First-principles data

When the Sn3Ni4Sb(0 1 0) surface (Pmm2, #25) (outermost layer a half-occupied layer of Ni, subsurface SnSb) is calculated with DFT-r2SCAN, the workfunction is 4.11 eV. We ran r2SCAN with HSE06 band edges on O vacancy in Ba3Sc4O9 (R-3m) (site 18h at 0.16 0.84 0.78, in the growth that favours it most) (remark: further charges may be stable) and found that its formation energy in the +2 charge state with the Fermi level at the valence band maximum is -6.34 eV, its formation energy in the +1 charge state with the Fermi level at the valence band maximum is -3.08 eV and its formation energy in the 0 charge state with the Fermi level at the valence band maximum is 0.78 eV. When the Mo6InS8(01-12) surface (R-3, #148) (outermost layer S, subsurface a half-occupied layer of S and Mo) is calculated with DFT-r2SCAN, the isotropic part of the surface stress tensor (positive for tension) is 0.1 N/m. We ran r2SCAN+rVV10 with HSE06 band edges on tellurium-site nitrogen in NaKTe (Pnma, #62) and found that its number of singly occupied orbitals in the +2 charge state is 1, its number of singly occupied orbitals in the +1 charge state is 0.00, its number of singly occupied orbitals in the 0 charge state is 1 and its number of singly occupied orbitals in the -1 charge state is 0.00. We ran PBE0 on the gallium–vacancy complex (Ga_Zn–V_O) in IGZO (InGaZnO4) (P2/m, #10) (an ordered alloy) and found that its association energy ((Ga_Zn–V_O)^••• from Ga_Zn^• + V_O^••, positive if bound) is -0.93 eV and its association energy ((Ga_Zn–V_O)^• from Ga_Zn^• + V_O^×, positive if bound) is -0.25 eV. We ran DFT-HSE06 on the calcium–sulfur complex (Ca_Hf–S_O) in monoclinic hafnium oxide (P2_1/c, #14) (remark: the host may rearrange around Ca_Hf–S_O(+6); Ca_Hf–S_O(+6) may not be converged) and found that its metastable ε(6+/5+) − Ev is 0.77 eV and its metastable Ec − ε(6+/5+) is 4.92 eV. We ran r2SCAN+rVV10 with HSE06 band edges on the sulfur vacancy in As2SeS2 (P2_1/c, #14) (site 4e at 0.37 0.63 0.38, in the growth that favours it most) (remark: further charges may be stable) and found that its ΔHf (EF = E_VBM + Eg/2) is 0.90 eV. When the (110) surface of CoCl2·H2O (Pna21) (ending in Cl over H, from the bulk band edges) is calculated with r2SCAN+U+rVV10, the ionization potential is 7.71 eV. We ran DFT-HSE06 on a random alloy of Cu2ZnSi0.5Ge0.5Te4 (I-42m) and found that its calculated bandgap is 0.65 eV. We ran DFT-HSE06 on the Al2Ag2Te3Se(1 1 0) surface (C2, #5) (outermost layer Se, subsurface Al, from the bulk band edges) and found that its ionization potential is 5.84 eV. When Hg vacancy in HgCd2Te3 (Cmc21) is calculated with r2SCAN+rVV10 with HSE06 band edges, the ε(0/1-) − Ev is 0.21 eV, the Ec − ε(0/1-) is 0.85 eV, the ε(1-/2-) − Ev is 0.23 eV and the Ec − ε(1-/2-) is 0.84 eV. When the (0001) surface of Ni3C (R-3c) (ending in C over 3 Ni) is calculated with DFT-r2SCAN, the workfunction is 5.86 eV.